With r²SCAN-D4//ωB97X-D3(BJ), we obtain for gaseous HfMeF (name: fluoro(methyl)hafnium) (remark: the spin-orbit correction may lower a closed shell slightly too much) a singlet–triplet electronic energy gap (E_T − E_S) of 0.31 eV.
With r²SCAN+rVV10, we obtain for Ir_6 cluster on the clean GaN(101̄0) surface (lowest-energy 2D structure, lying flat) (remark: the flat form isn't level) a shortest Ir-Ir distance in the cluster of 2.35 angstrom, a nearest-neighbor distance to a surface N atom of 1.96 angstrom, an overall charge state of the cluster from Bader charge analysis of -0.08 e, a net Hirshfeld spin moment of the cluster of 2.0 μB and a cluster adhesion energy referenced to the unrelaxed gas-phase cluster in its supported shape (positive means bound) of 11.47 eV.
Calculations on the gas-phase ion-pair formation e⁻ + YMeCl2 → YMeCl⁺ + Cl⁻ + e⁻ with PBE0-D3(BJ)//ωB97X-D3(BJ) (remark: not checked against measurements) yield a thermodynamic threshold energy at 0 K of 7.88 eV.
Calculations on manganese at a substitutional site (Mn_Ge) in alpha-Ge (lowest formation energy configuration for each q) with DD-r²SCAN yield a diagonal component of the isotropic elastic dipole tensor, P_11 = P_22 = P_33 (charge state -2, E_F at VBM, positive for lattice expansion) of 3.6 eV.
With HSE06 on r²SCAN geometries, we obtain for a Zn atom (bonded to 4 O; to 3 O without the defect; 3.98 Å from the defect) at interstitial H (charge -1; as a hydroxyl; nearest metals Zn at 2.4 Å, Zn at 2.5 Å, Zn at 2.6 Å, In at 3.1 Å and Ga at 3.3 Å) in amorphous InGaZnO₄ with a low mass density of 5.24 g cm⁻³ (remark: such values missed their lab check; a learned potential made the glass; metals trap two of the electrons, and in HSE06 such forms are almost never as stable as charge +1; includes a lasting rearrangement of the glass) a ⁶⁷Zn quadrupolar coupling constant C_Q of -31.9 MHz.
With r²SCAN+rVV10 with HSE06 band edges, we obtain for barium at the molybdenum position (Ba_Mo) in 2H-MoS₂ in P6₃/mmc (remark: a charge may not be stable; not converged with the cell's size) a (+1/0) charge transition level above the VBM of 0.09 eV, a (+1/0) charge transition level below the CBM of 1.39 eV, a (-1/-2) charge transition level above the VBM of 1.20 eV and a (-1/-2) charge transition level below the CBM of 0.28 eV.
With ωB97M-V//ωB97X-D3(BJ), we obtain for the gas-phase dissociative electron attachment e⁻ + Zr(MeCp)Me(OMe) → ZrMe(OMe) + MeCp⁻ (remark: not checked against measurements; a ground state's spin is unsure) a thermodynamic threshold energy at 0 K of 3.08 eV.
Calculations on the gas-phase abstraction pathway from SnCl₂ + H to SnCl + HCl with transition-state theory with Eckart tunneling on PW6B95-D3(BJ)//ωB97X-D3(BJ) (remark: overstated, as the saddle lies below the reactants) yield a log10 rate constant (cm3 molecule-1 s-1, 100 °C, high-P limit) of -9.0, a log10 rate constant (cm3 molecule-1 s-1, 200 °C, high-P limit) of -9.3, a log10 rate constant (cm3 molecule-1 s-1, 300 °C, high-P limit) of -9.4 and a log10 rate constant (cm3 molecule-1 s-1, 400 °C, high-P limit) of -9.5.
Calculations on Cl at the Σ3 (112) symmetric tilt boundary with a [11̄0] tilt axis in fcc copper (GB solute coverage = 1.6 atoms nm⁻²) with r2SCAN (remark: this method missed its lab check) yield a lowest segregation energy E_seg,min with respect to the most stable solute site in bulk Cu (negative if bound) of -0.67 eV.
With ωB97X-D3(BJ), we obtain for gaseous AuBr3⁻ (doublet, anion of: gold tribromide) a q_Hirshfeld(Au) of 0.22 e, a Hirshfeld q_min(Br) of -0.43 e, a most positive bromine Hirshfeld atomic charge of -0.37 e, an unpaired spin population on gold from Hirshfeld analysis of 0.42, a minimum Hirshfeld spin population on any Br atom of 0.10 and a most positive spin population of an individual bromine atom from Hirshfeld analysis of 0.37.
Calculations on an In atom (neighbours O at 2.05, 2.12, 2.17 and 2.20 Å; nearest metal Zn at 2.93 Å; 2.05 Å from the defect) at an O vacancy (charge +1; the missing O was bonded to 1 In and 2 Zn; nearest metals Zn at 1.9 Å, Zn at 1.9 Å, In at 2.1 Å, Zn at 3.3 Å and Zn at 3.4 Å) in amorphous ternary oxide containing indium and zinc in a mole ratio of 1 to 2 with HSE06 on r²SCAN geometries (remark: a learned potential made the glass; this form is never the stable one in HSE06) yield a spin-up minus spin-down s-electron count in the atomic PAW sphere of 0.027 electrons, a l = 1 projected spin population in the atom's PAW augmentation sphere of 0.025 electrons and a d-projected spin population within the atomic PAW sphere of 0.013 electrons.
With HSE06-D3(BJ)//r²SCAN+rVV10, we obtain for the reaction MoF6 → MoF5* + F* (opening one of the surface's Si-N bonds) on β-Si₃N₄(0001) with surface group densities of 6.0 nm⁻² (OH) and 6.0 nm⁻² (NH) (1.50 nm² of surface per supercell) (remark: not checked against measurements; other bonds change too; the slab has a lower form) an E(adsorbed products) − E(separated reactants) of 1.01 eV.
With LAK on r²SCAN geometries, we obtain for an O atom (of a hydroxyl; neighbours In at 2.16 Å (which has 6 O), In at 2.16 Å (6 O), Zn at 2.39 Å (5 O); H at 0.985 Å; 0.98 Å from the defect) at interstitial H (charge +1; as a hydroxyl; nearest metals Zn at 2.2 Å, In at 2.5 Å, In at 2.6 Å, In at 2.7 Å and In at 2.9 Å) in a-In–Ga–Zn–O with cation ratio In:Ga:Zn = 10:1:1 (remark: such values missed their lab check; a learned potential made the glass) a ¹⁷O C_Q of -5.02 MHz and a quadrupolar asymmetry parameter η_Q of 0.07.
With CCSD(T)//ωB97X-D3(BJ), we obtain for gaseous Hf(NH2)2 (name: diamidohafnium) (remark: not checked against measurements; more diffuse functions might bind the anion more) an anion VDE of 0.18 eV.
Calculations on tricarbonyl(2,3-dimethylbutadiene)ruthenium adsorbed on a full inhibitor layer of 3-hexyne (bound by hexyne → C6H9* + ½ H2; 3.2 per nm²), less one molecule per cell, on bare Ru(0001) (1.57 nm² cell, gas at 10 Pa) with transition-state theory on r²SCAN+rVV10 (remark: not checked against measurements; the adsorbed precursor has a lower state, perhaps behind a barrier; with estimated vibrations) yield a log10 θ_mol,eq (fractional, non-reactive) at 250 °C of -10.1.
Calculations on the 6-cation-layer brookite TiO₂(100) slab in vacuum (indexed with a = 9.2 Å, b = 5.4 Å, c = 5.1 Å, coverage of 1 HF per 28 Å² on each surface) with one-shot HSE06 on r²SCAN+rVV10 orbitals and geometries (remark: not checked against measurements; these methods wrongly put other TiO2 phases below rutile) yield an excess energy over bulk rutile (space group P42/mnm) and isolated HF at 0 K of -7.3 meV per cation and an excess energy of the underlying bulk polymorph over bulk rutile (P42/mnm) of -42.7 meV per cation.
Calculations on *CH₃CH₂CH₂CH₃ → *CH₃CH₂CH₂CH₂ + *H on the Co/Si-terminated CoSi(100) facet with harmonic transition-state theory on optB88-vdW//rev-vdW-DF2 (remark: the same calculation in rev-vdW-DF2 missed its lab check on barriers; the barrier may be too low, as DFT didn't follow the whole path) yield a 200 °C forward rate constant, log10(k/s⁻¹) of 4.1, a 300 °C forward rate constant, log10(k/s⁻¹) of 5.5, a 400 °C forward rate constant, log10(k/s⁻¹) of 6.5, a base-10 logarithm of the per-site reverse rate constant in s⁻¹ at 300 °C and unit coverages of 7.3 and a log10 of the reaction probability per gas-surface collision at 300 °C of -4.9.
Calculations on the gas-phase pre-insertion complex of PtCl₂(CO)₂ and SiCl₂ leading to Pt(SiCl₃)Cl(CO)₂ (singlet spin state) with PBE0-D3(BJ)//ωB97X-D3(BJ) (remark: not checked against measurements) yield a 298 K enthalpy referenced to the isolated reactants of -38.7 kJ mol⁻¹.
Calculations on gaseous SiCl(NH2)3 (name: triaminochlorosilane) with ωB97M-V without VV10//ωB97X-D3(BJ) (remark: not checked against measurements) yield an electronic contribution to the mean static polarizability of 9.62 Å3.
Calculations on the etch step (*O)3Si(NH2) + HF(g) + NH3(g) → (*O)2SiF(NH2) + *OH + NH3(g) (HF breaking the Si-O back bond, with NH3 as the proton's relay) on α-cristobalite SiO2(101) with 4.9 NH2 per nm² (1.63 nm² cell) with HSE06-D3(BJ)//r²SCAN+rVV10 (remark: not checked against measurements; the surface is metastable, as it has a lower form) yield a coadsorption energy E_coads of both reactant molecules (negative = bound) of -1.25 eV, a reaction energy ΔE_r (free reactants → free products) of 0.17 eV, an energy of the separated products relative to the separated reactants for the best site found of -0.42 eV and an E(adsorbed products) − E(separated reactants) of -0.21 eV.
With CCSD(T)//PBE0-D3(BJ), we obtain for the gas-phase reaction [Cd(NMe2)2]2 → 2 Cd(NMe2)2 (remark: not checked against measurements) a reaction enthalpy for dissociation at 298 K of 140.7 kJ mol⁻¹.
With LAK on r²SCAN geometries, we obtain for a Zn atom (neighbours O at 1.93, 1.95, 2.03, 2.27 and 2.37 Å; nearest metal Zn at 2.99 Å; 3.49 Å from the defect) at an O vacancy (charge +1; the missing O was bonded to 1 In, 1 Ga and 2 Zn; nearest metals Ga at 1.8 Å, In at 2.0 Å, Zn at 2.1 Å, Zn at 2.1 Å and Zn at 3.5 Å) in a-In–Ga–Zn–O with cation ratio In:Ga:Zn = 1:3:6 (remark: not checked against measurements; a learned potential made the glass; the isotropic part lacks core polarization; this form is never the stable one in HSE06) an isotropic value of the ⁶⁷Zn hyperfine A tensor of 14.7 MHz, a smallest-magnitude principal component of the zinc-67 hyperfine interaction of 13.8 MHz, a ⁶⁷Zn HFC tensor principal value of intermediate magnitude of 14.1 MHz and a zinc-67 principal hyperfine parameter A of largest magnitude of 16.1 MHz.
Calculations on the dissociative attachment process e + WCl₃Br → Br + WCl₃⁻ in the gas phase with B2GP-PLYP-D3(BJ)//ωB97X-D3(BJ) (remark: not checked against measurements) yield a thermodynamic threshold energy at 0 K of 1.62 eV.
With harmonic free energies on rev-vdW-DF2, we obtain for an adlayer of hydrogen atoms on the Ni/Si-terminated NiSi(010) slab (bulk lattice parameters b < a < c) (slab area 1.16 × 10⁻¹⁴ cm² per cell) (remark: not checked against measurements; rough, and ignores reactions) an equilibrium adlayer density at 200 °C in 10 Pa H₂ of 0.0 per nm², an equilibrium adlayer density at 300 °C in 10 Pa H₂ of 0.0 per nm² and an equilibrium adlayer density at 400 °C in 10 Pa H₂ of 0.0 per nm².